HfSiC2 in Pmc21 | rSCAN | calculated band gap 0.56 eV
Hf-Ni-Ag compound HfNi4Ag in F-43m | SCAN | calculated band gap 0.00 eV
AgAlGaS3Br in Pm, 2 + 2 superlattice | HSE06 | calculated band gap 2.74 eV
Mg3ZnSe2S2 in Cmm2, 1:1 superlattice | evGW@r2SCAN | calculated band gap 4.48 eV
Gd-Lu-Ti-Ir compound GdLuTi4Ir4 in P4/nmm, 2:2 superlattice | r²SCAN | calculated band gap 0.00 eV
silver gallium sulfide AgGaS2 in P-4m2 | r²SCAN | calculated band gap 1.13 eV [expt.: AgGaS2 (I-42d): band gap 2.56 eV]
niobium cobalt silicide NbCoSi in F-43m | GW (G₀W₀@HSE06) | calculated band gap 0.85 eV
ZrTiTe2 in P-6m2, 1 + 1 superlattice | sX-LDA | calculated band gap 0.00 eV